{"compound": "dehydrated amorphous SiO2 with strained, exposed Si sites and 1.4 free OH/nm²", "system": "surface Si atom (bonded to 3 O, and to N of the adsorbate; 1.4 Å below the adsorbate-free surface's top heavy atom) beside reacted SiH(NMe2)3 (split into C4H13N2Si (on O) and C2H6N (on Si)), surface concentration Γ = 0.69 nm⁻²", "method": "PBEsol ΔSCF on r²SCAN+rVV10 geometries", "remark": "its lab check passed, but had no case like this; one small patch, and a learned potential made the glass; the surface is metastable, as it has a lower form; other products may be lower", "Si 2p3/2 XPS binding energy referred to the vacuum level of the surface before adsorption and calibrated to a single measured peak [eV]": 108.13, "Si 2p3/2 BE shift from the substrate signal [eV]": -0.44}
{"compound": "beta-Si3N4 (10-10) (clean surface)", "method": "r²SCAN ΔSCF on r²SCAN+rVV10 geometries", "remark": "its lab check passed, but had no case like this", "Si 2p3/2 binding energy (interior line, about 2 Å deep, referenced to the vacuum level, calibrated to one measured line) [eV]": 107.39, "N 1s binding energy (interior line, about 2 Å deep, referenced to the vacuum level, calibrated to one measured line) [eV]": 403.51}
{"compound": "Si0.5Ge0.5(100)-(2×1):H with one H per dimer atom", "system": "surface Si atom (bonded to H, Si and Ge, and to Br of the adsorbate; level with the adsorbate-free surface's top heavy atom) beside reacted Br2 (split into Br (on Ge) and Br (on Si)), surface concentration Γ = 0.82 nm⁻²", "method": "PBEsol ΔSCF on r²SCAN+rVV10 geometries", "remark": "its lab check passed, but had no case like this; one random arrangement of the alloy; other products may be lower", "Si 2p3/2 XPS binding energy referred to the vacuum level of the surface before adsorption and calibrated to a single measured peak [eV]": 104.90, "Si 2p3/2 BE shift from the substrate signal [eV]": 0.82}
{"compound": "Si(100)-(2×1), with one H on each dimer atom", "system": "surface Si atom (bonded to H and 2 Si, and to O of the adsorbate; level with the adsorbate-free surface's top heavy atom) beside reacted MoO2Cl2 (split into Cl2HMoO (with H from the slab, on Si) and O (on Si)), coverage 0.85 per nm²", "method": "PBEsol ΔSCF on r²SCAN+rVV10 geometries", "remark": "its lab check passed, but had no case like this; other products may be lower", "Si 2p3/2 XPS binding energy referred to the vacuum level of the surface before adsorption and calibrated to a single measured peak [eV]": 104.91, "Si 2p3/2 BE shift from the substrate signal [eV]": 0.92}
{"compound": "clean CoSi2(111) with the surface stacking sequence Si/Co/Si", "system": "surface Si atom (bonded to 3 Co and Si, and to N of the adsorbate; 0.1 Å above the adsorbate-free surface's top heavy atom) beside reacted SiH2(NHtBu)2 (split into C8H21N2Si (on Co and Si) and H (on Co and Si)), surface concentration Γ = 0.91 nm⁻²", "method": "r²SCAN ΔSCF on r²SCAN+rVV10 geometries", "remark": "its lab check passed, but had no case like this; other products may be lower", "silicon 2p3/2 electron binding energy below the Fermi level after calibration against a single experimental peak [eV]": 99.52, "Si 2p3/2 BE shift from the substrate signal [eV]": 0.13, "initial-state Si 2p3/2 chemical shift referenced to the substrate signal [eV]": 0.17, "final-state contribution to the Si 2p3/2 core-level shift relative to the substrate peak [eV]": -0.04}
{"compound": "monoclinic HfO2 (-111) surface after fluorination (18.3 × 10¹⁴ F atoms/cm²)", "system": "Si atom (bonded to N and 3 C) of intact adsorbed SiMe3(NMe2), surface concentration Γ = 0.76 nm⁻²", "method": "PBEsol ΔSCF on r²SCAN+rVV10 geometries", "remark": "its lab check passed, but had no case like this; the surface is metastable, as it has a lower form; a bond of the surface opens", "Si 2p3/2 XPS binding energy referred to the vacuum level of the surface before adsorption and calibrated to a single measured peak [eV]": 107.99}
{"compound": "pristine RuAl(110)", "system": "Si atom (in C2H7NSi; bonded to H and N, and to 2 Ru and Al of the surface) of reacted SiH3(NMe2) (split into C2H7NSi (on Al and Ru) and 2 × H (on Ru)), surface concentration Γ = 1.00 nm⁻²", "method": "RPBE ΔSCF on r²SCAN+rVV10 geometries", "remark": "its lab check passed, but had no case like this; other products may be lower", "silicon 2p3/2 electron binding energy below the Fermi level after calibration against a single experimental peak [eV]": 99.32}
{"compound": "bare NiSi(010), in the setting Pnma, whose b is the shortest axis", "system": "surface Si atom (bonded to 4 Ni and Si, and to C of the adsorbate; 0.2 Å above the adsorbate-free surface's top heavy atom; one of 2 alike) beside reacted AlMe3 (split into C2H6Al (on Ni and Si) and CH3 (on Si)), coverage 0.89 per nm²", "method": "PBEsol ΔSCF on r²SCAN+rVV10 geometries", "remark": "its lab check passed, but had no case like this; the thin slab distorts; the surface is metastable, as it has a lower form; other products may be lower", "silicon 2p3/2 electron binding energy below the Fermi level after calibration against a single experimental peak [eV]": 99.45, "Si 2p3/2 BE shift from the substrate signal [eV]": -0.32}